Ir7Rh2 in P-31m, trigonal, (10-10)-oriented surface, 8.1 Å thin film; r2SCAN+SOC; work function Φ 4.8 eV
HgTl, (110) surface slab, ca. 11 Å thick, outermost mercury exchanged for magnesium; DFT-PBEsol; work function Φ 3.7 eV
Ca2RhAl3 in P63/mmc, (10-10) surface, 9.6 Å film; hybrid DFT (HSE06); work function Φ 2.9 eV
Ta2S in P4/nmm, tetragonal, 2D form, N = 2 layers; r2SCAN+D3(BJ); work function Φ 3.8 eV
V3W6Cr2, (110) film, about 8 Å thick (on the ordered crystal's own axes); DFT-PBEsol; work function Φ 4.7 eV
Ag9Cu in C2/m, monoclinic, (1 1 0)-oriented surface, 11.2 Å thin film; HISS; work function Φ 4.0 eV
MnFe2Ga in Immm, orthorhombic, (0 1 0)-oriented surface, 6.0 Å thin film; hybrid DFT (HSE06) (remark: doubtful); work function Φ 4.4 eV
V2Ru in P-3m1, (10-10) surface, 10.7 Å film; HSE12s; work function Φ 4.0 eV
Sc2InS in R3m, rhombohedral, (11-20)-oriented surface, 3.5 Å thin film; DFT (r2SCAN); work function Φ 3.4 eV
Sc6O5 in C2/m, monoclinic, (0 1 0)-oriented surface, 9.4 Å thin film; DFT-PBEsol; work function Φ 2.9 eV
PtAu3 in Pmmm, orthorhombic, (1 1 0)-oriented surface, 4.6 Å thin film; DFT (r2SCAN); work function Φ 5.6 eV
Mg3Hf3Zr in P63/m, (0001) surface, 12.3 Å film; hybrid DFT (HSE06); work function Φ 4.1 eV